Computed values

Within CAM-B3LYP, hexagonal La2O2S (space group P-3m1) (on the r2SCAN structure) is found to have a calculated E_g (direct) of 7.31 eV.
Within MS2, Mo2BC (molybdenum borocarbide) (space group Cmcm, #63) is found to have an incompressibility of 338 GPa.